SrCaScReO6 (F-43m), 1 + 1 superlattice by SevenNet-l3i5 (machine-learned potential) => highest zone-center phonon frequency of the computed cell 810.7 cm-1
K2Cu2MnCdS4 (P-4m2), 1/1 SL by optB86b-vdW+U => total magnetic moment per atom 0.50 μ_B/atom
KNaTaNbO6 (R3), 2/2 SL by DFT (PBE) => crystallographic density D_x 5.552 g/cm³, mean nearest-neighbor separation 2.082 angstrom, unit-cell edge length a 5.669 angstrom, c-axis length 27.85 angstrom, average distance d_avg from Na to the 6 nearest atoms 2.690 angstrom, average distance d_avg from K to the 6 nearest atoms 2.795 angstrom
VTeSe, 2D form by PBE+D3(BJ) => maximum local spin moment 0.907 μ_B
IrPtCo2Si4 (Pm), 2/2 SL by r2SCAN meta-GGA (remark: doubtful: it includes the strain energy of another functional's geometry) => formation energy per atom -0.58 eV atom⁻¹
MnBi2Te4, sheet, two layers, parallel, Te over a deeper Te by PBE+D3(BJ) => maximum local spin moment 4.171 μ_B, adhesion energy between the two layers 0.443 J m-2
InAlO3, 2D form, bilayer, parallel stacking, O over O by PBE+D3(BJ) (remark: doubtful) => work function Φ 7.93 eV
Ga2SeS, sheet, two layers, parallel, S over Ga by DFT-LDA (remark: doubtful) => conduction band minimum below the vacuum level 3.93 eV